stibnite Sb₂S₃, vanadium substitutional on Sb (3-fold site), 6.25% V
functional: r2SCAN+rVV10
net spin moment of the cell: 2 μB
largest spin moment on one atom: 1.862 μB

La₃ScO₆ (Amm2), (010) slab, 9.3 Å film
functional: r2SCAN+D3(BJ)
calculated band gap: 3.29 eV

PtAu₅Cu₆ (Immm)
functional: PET-OMat-S (machine-learned potential)
bulk modulus: 149 GPa

RuIr6Ga (P4/mmm), Zn substituting for Ga, 1 in 4
functional: r2SCAN+SOC
density of states within about 0.4 eV of the Fermi level: 0.700 states/eV per atom

LaCoSi3 (I4mm), (100) surface, 6.2 Å film
functional: r²SCAN
calculated band gap: 0.00 eV

ZrCoZn (P31m), Ru substituting for Co (9-fold site), 1 in 9
functional: HSE06
density of states within about 0.4 eV of the Fermi level: 0.550 states/eV per atom

In2AlP2As (P3m1), neutral Al-on-In antisite (site 3 of 4), 48-atom cell
functional: HSE06
calculated widest gap near the Fermi level: 1.443 eV
calculated gap between filled and empty levels: 1.443 eV

MgPb₄S₂Se₃ (R3m), (112̄0) slab, 8.3 Å film
functional: vdW-DF2
remark: doubtful: the cells may differ in a second way, such as a distortion that only some of them made, so their differences needn't come from the stated change
calculated band gap: 1.62 eV

Y₂ScN₃ (P3̄m1), (112̄0) slab, 8.4 Å film
functional: HSE06
calculated smallest direct gap: 1.039 eV

RuPt3, (110) film, about 10 Å thick ({100} on the underlying cubic axes), with Ni for the outermost Pt
functional: PBEsol
net magnetic moment: 0.15 μB per atom

ordered Hf₀.₅Ti₀.₅C, (100)-oriented slab, about 10 Å thick ({110} on the underlying cubic axes), with Cr for the outermost Ti
functional: HISS
density of states within about 0.2 eV of the Fermi level: 0.100 states/eV per atom
spin polarisation near the Fermi level: 49.87 %
largest spin moment on one atom: 2.594 μB

Ti₂Co₃Cu₃ (Fmmm)
functional: r²SCAN
mean distance from Co to its 12 nearest neighbours: 2.555 Å

cubic In₂Ge₂O₇, Mn substitutional on Ge, 1 in 8
functional: PBEsol
net spin moment of the cell: 3 μB
largest spin moment on one atom: 2.519 μB

Ta8Rh (I4/mmm), (100) surface, 9.7 Å film
functional: LDA
calculated band gap: 0.00 eV

In₂HfSiO₇ (Cm)
functional: PBEsol
elastic Debye temperature: 370.3 K

TaW₄N₅ (P6̄m2), neutral N-site vacancy (site 3 of 3), 40-atom cell, from the pure elements
functional: PET-OMAD-S (machine-learned potential)
formation energy: 0.48 eV